Calculated properties

Compound, Space group, System, Theory, Remark, Result, experimental value
As2 In5 P3, No. 44, -, GFN1-xTB (tight binding), -, bulk modulus 61 GPa, -
Al1 Ga6 Sb7, No. 160, -, RS-DDH, -, calculated E_gap 0.53 eV, -
H5NI2, Imm2, -, PBEsol+D3(BJ), -, hole effective mass mh* harmonically averaged over directions 0.992 m_e; Hill shear modulus 5.76 GPa; aggregate Young's modulus Y (VRH) 15.44 GPa; Poisson's ratio from the Hill-averaged bulk and shear moduli 0.340, -
Sr4S2BrCl3, Cm, -, PBEsol, doubtful, effective mass of electrons 0.63 m_e, -
Cd1 Cs1 O4 Rb1 Zn2, No. 8, -, MACE-MPA-0+D3(BJ) (machine-learned potential), -, V/N 17.0 A^3/atom, -
HgIn2PbCl4, C2/m, -, HSE06, -, calculated E_gap 1.96 eV, -
Ta2Ti2Ru, I4/mmm, -, r²SCAN, -, bulk modulus 176 GPa, -
calcium hafnium oxide, No. 12, -, PBE0+SOC, -, calculated min. direct gap 5.996 eV, -
CdS, P3121, -, B3LYP, doubtful: the cell's symmetry or starting geometry may have kept it from a lower structure, calculated E_gap 1.89 eV, CdS (hexagonal (greenockite)): band gap = 2.42 eV (direct)
strontium tin oxide, No. 74, -, vdW-DF-C09, -, calculated E_gap 1.60 eV, "SrSnO3 (orthorhombic perovskite, Pnma): band gap = 4.27 eV (indirect)"
Al1 Co3 Mn2, No. 65, -, HSEsol, -, net magnetization 1.93 μB/atom, -
NiAs-type cobalt monoantimonide, No. 194, -, r²SCAN+rVV10, -, density of states within about 0.2 eV of the Fermi energy 0.587 states/eV per atom; avg. Fermi velocity vF 5.427 10⁵ m/s, -
Cu1 Nb2 S6, No. 2, -, PBEsol, -, E_form -0.58 eV atom⁻¹, -
YbCo2, Fd-3m, +3% biaxial strain in the (001) plane, SevenNet-0 (machine-learned potential), -, lowest optical phonon frequency at Γ (imaginary shown as negative) -36.69 1/cm, -
monoclinic AlNbO4, C2/m, +3% uniaxial strain along [010], SevenNet-l3i5 (machine-learned potential), -, strain energy Es 7.602 meV atom⁻¹; axial stress under uniaxial loading (tensile positive) 6.600 GPa, -
As1 Ga3 In1 P3, No. 160, -, r²SCAN, without LO-TO splitting, highest phonon wavenumber at q = 0 (without LO–TO splitting) 374 1/cm, -
NbPt4, I4/m, -, PBEsol, -, density of states within about 0.2 eV of the Fermi energy 1.025 states/eV per atom; Hill shear modulus 105.5 GPa; aggregate Young's modulus Y (VRH) 281.1 GPa; elastic tensor component C11 401.4 GPa; elastic tensor component C12 205.7 GPa; elastic tensor component C13 228.8 GPa, -
Mg5 P4 Sr1, No. 164, -, SG4, -, calculated E_gap 1.04 eV, -
BaLaAuS3, Cmcm, -, HSE06, -, E_form -1.82 eV atom⁻¹, -
Ba1 Ca2 Mg1, No. 123, -, r²SCAN, -, E_form 0.00 eV atom⁻¹, -
AlSiTe3, C2/m, +0.5% biaxial strain in the (001) plane, GLLB-SC, -, calculated min. direct gap 2.256 eV, -
Al1 Mn1 Pb1, No. 107, -, LDA, doubtful: it relaxed to a cell whose proportions differ from the given one's by over 8%, density of states within about 0.2 eV of the Fermi energy 0.549 states/eV per atom; avg. Fermi velocity vF 5.486 10⁵ m/s; spin polarization near the Fermi level -24.00 %; maximum local spin moment 3.447 μ_B, -
Ge5Si3, R3m, -1.2% uniaxial strain along [11-20], r²SCAN, -, calculated E_gap 0.61 eV, -
Mg1 Pt3, No. 65, -, LDA, -, density of states within about 0.2 eV of the Fermi energy 0.712 states/eV per atom; avg. Fermi velocity vF 5.169 10⁵ m/s, -